We ran DFT-LDA on a bilayer of GaSe-type Ga2SeTe (Te-Ga-Ga-Se from the bottom) on ZrSe2 in AbC BaaB stacking (bottom-up stacking notation, uppercase anions, strained into a commensurate 1×1 cell) (remark: not checked against measurements; rough, as the gap is nearly or fully closed; a negative gap means that bands overlap) and found that its calculated band gap is -0.15 eV.